Relaxed structures from a DFT study of Mn on Ga's site next to a vacancy of Ga in GaN (P63mc)

They can include metastable forms, forms that only their symmetry keeps from distorting, and reference structures, such as a clean host or a free molecule. Many lattices were held, and may come from another functional. Learned potentials proposed many of the starting structures, and made any amorphous part.

A supercell with the defect (76 Ga, 1 Mn and 78 N atoms, charge +1, net moment 4 μB), relaxed in HSE06:
155
Lattice="11.1438 -2.7574 5.1846 -1.592 -8.2721 10.3692 6.3679 -5.5148 -10.3692" pbc="T T T"
N 7.971 -6.454 -8.418
Ga 6.366 -7.359 -7.774
N 4.783 -4.589 -5.866
N 6.368 -7.351 -5.824
N 9.562 -7.349 -5.826
N 12.764 -7.35 -5.825
Ga 6.362 -9.191 -5.185
Ga 9.554 -9.188 -5.185
Ga 4.773 -6.434 -5.197
Ga 7.964 -6.438 -5.195
Ga 11.153 -6.431 -5.183
N 6.356 -9.195 -3.219
N 9.548 -9.191 -3.232
N 12.733 -9.189 -3.229
N 15.912 -9.203 -3.231
N 4.773 -6.428 -3.246
N 7.957 -6.433 -3.242
N 11.141 -6.436 -3.232
N 3.184 -3.678 -3.239
N 6.365 -3.685 -3.234
Ga 4.77 -10.126 -2.612
Ga 7.96 -10.107 -2.603
Ga 11.14 -10.107 -2.591
Ga 14.315 -10.118 -2.59
Ga 9.548 -7.352 -2.596
Ga 12.729 -7.35 -2.592
Ga 15.873 -7.363 -2.621
Ga 6.361 -7.345 -2.606
Ga 4.769 -4.597 -2.592
Ga 7.957 -4.6 -2.589
N 6.354 -7.365 -0.652
N 6.279 -12.842 -0.624
N 4.777 -10.212 -0.594
N 7.956 -10.113 -0.649
N 11.14 -10.111 -0.637
N 14.325 -10.111 -0.638
N 3.202 -7.373 -0.643
N 9.545 -7.356 -0.64
N 12.737 -7.354 -0.64
N 4.773 -4.594 -0.641
N 7.952 -4.602 -0.637
N 11.133 -4.6 -0.636
N 3.174 -1.828 -0.642
Mn 4.78 -11.968 0.013
Ga 7.965 -11.925 0.003
Ga 11.137 -11.946 0
Ga 14.325 -11.949 0
Ga 6.367 -9.199 -0.025
Ga 9.553 -9.189 0
Ga 12.734 -9.191 0
Ga 4.771 -6.435 0.004
Ga 7.952 -6.441 0
Ga 11.141 -6.438 -0.002
Ga 14.326 -6.426 -0.009
Ga 3.182 -3.68 -0.001
Ga 6.363 -3.676 -0.003
Ga 9.545 -3.682 -0.005
Ga 1.578 -0.953 0.011
Ga 3.17 -9.191 0.092
N 4.784 -12.167 1.678
N 7.967 -11.954 1.946
N 6.572 -9.069 1.885
N 9.559 -14.708 1.952
N 11.148 -11.951 1.952
N 14.335 -11.955 1.962
N 9.562 -9.197 1.955
N 12.742 -9.197 1.953
N 3.129 -9.144 1.961
N 1.589 -6.414 1.959
N 4.77 -6.418 1.955
N 7.963 -6.424 1.955
N 11.143 -6.44 1.953
N 3.183 -3.675 1.952
N 6.368 -3.672 1.953
N 9.555 -3.672 1.96
Ga 6.413 -12.895 2.568
Ga 9.57 -12.878 2.595
Ga 12.74 -12.865 2.597
Ga 7.995 -10.137 2.622
Ga 11.158 -10.114 2.598
Ga 14.334 -10.113 2.596
Ga 3.188 -7.381 2.59
Ga 9.549 -7.355 2.593
Ga 12.738 -7.359 2.589
Ga 6.346 -7.3 2.613
Ga 1.589 -4.594 2.593
Ga 4.771 -4.59 2.592
Ga 7.958 -4.586 2.589
Ga 11.142 -4.607 2.587
Ga 3.2 -1.85 2.593
Ga 6.375 -1.84 2.589
N 6.36 -12.863 4.505
N 9.553 -12.867 4.544
N 12.746 -12.866 4.541
N 11.154 -10.114 4.549
N 9.551 -7.355 4.547
N 12.742 -7.361 4.542
N 4.781 -4.587 4.548
N 7.972 -4.575 4.545
N 11.144 -4.607 4.543
N 14.423 -15.595 4.562
N 1.579 -10.109 4.552
N 7.97 -10.114 4.554
N 3.179 -7.331 4.556
N 6.37 -7.331 4.553
N 1.588 -4.584 4.553
N 4.778 -10.097 4.794
Ga 12.731 -14.673 5.195
Ga 4.774 -11.983 5.18
Ga 7.96 -11.953 5.186
Ga 11.15 -11.948 5.198
Ga 3.14 -9.157 5.173
Ga 6.412 -9.155 5.189
Ga 9.57 -9.192 5.192
Ga 12.752 -9.202 5.196
Ga 11.149 -6.452 5.185
Ga 1.586 -6.424 5.177
Ga 4.768 -6.424 5.193
Ga 7.97 -6.422 5.188
Ga 6.37 -3.672 5.189
Ga 9.57 -3.703 5.199
N 12.729 -14.701 7.131
N 7.949 -11.955 7.134
N 11.129 -11.957 7.144
N 3.173 -9.185 7.143
N 6.374 -9.186 7.144
N 9.552 -9.193 7.143
N 1.579 -6.435 7.147
N 4.771 -6.431 7.147
N 7.957 -6.434 7.138
N 11.141 -6.43 7.137
Ga -0.015 -7.353 7.733
Ga 9.55 -12.869 7.776
Ga 12.777 -12.842 7.777
Ga 1.589 -10.113 7.77
Ga 4.772 -10.108 7.763
Ga 7.962 -10.116 7.774
Ga 11.156 -10.116 7.768
Ga 3.178 -7.351 7.773
Ga 9.551 -7.354 7.773
Ga 6.364 -7.348 7.781
N 4.772 -10.108 9.724
N 7.954 -10.116 9.729
N 11.143 -10.111 9.73
N 3.158 -7.352 9.732
N 6.36 -7.352 9.737
N 9.547 -7.349 9.728
Ga 9.55 -9.191 10.339
Ga 11.133 -11.95 10.36
Ga 3.182 -9.194 10.366
Ga 6.365 -9.193 10.363
N 11.136 -11.948 12.329
N 6.378 -9.193 12.33
N 9.551 -9.19 12.3
Ga 7.974 -10.107 12.92
